LiInCl4 (space group R-3m), 6 GPa
functional: PBE
computed band gap: 2.26 eV

Pb3P2As4I4 (space group P3m1)
functional: rev-vdW-DF2
atomic volume: 35.5 Å³ per atom

Nb2TaCN2 (space group P3m1)
functional: PBE
formation enthalpy: -0.95 eV/atom

CoPtGeSi (space group Pmn21), on the lattice of CoNiGeSi
functional: PBE
density of states within about 0.2 eV of the Fermi energy: 0.235 states/eV per atom